Within DFT-LDA, a (001) surface slab of Ir2NiGe4 (thickness t ≈ 11 Å (ordered-cell indices)) is found to have an electronic density of states near the Fermi level (within about 0.2 eV) of 0.518 states/eV per atom.
Within HSE, a (11-20) film of Mg2InN (about 8 Å thick (on the ordered crystal's own axes)) is found to have a vacuum work function of 3.81 eV.
Within rVV10, a neutral P-on-Zr antisite (site 3 of 3) in Zr5P2Se4 (C2/m) (33-atom cell) is found to have an electronic density of states near the Fermi level (within about 0.4 eV) of 0.374 states/eV per atom.
Within r²SCAN, ZrV2B2 (#139) is found to have an electronic density of states near the Fermi level (within about 0.4 eV) of 0.495 states/eV per atom.
ZnHg2BiI3 (#6) was studied in GGA-PBEsol (remark: doubtful: the cell and its end members may not have kept one structure), where its enthalpy of mixing ΔH_mix from the Pm end members Hg3BiI3 and Zn3BiI3 equals 14.38 meV atom⁻¹.
Ti4Mn3Ir (#47) was studied in r²SCAN (remark: doubtful), where its heat of formation equals -0.41 eV/atom.
Co5NiB2 (C2) was studied in r²SCAN (remark: doubtful: the cell's symmetry or starting geometry may have kept it from a lower structure), where its heat of formation equals -0.13 eV/atom.
Al2MnWO8 (#65) was studied in r²SCAN+rVV10, where its largest single-site spin moment (m_max) equals 2.582 μ_B.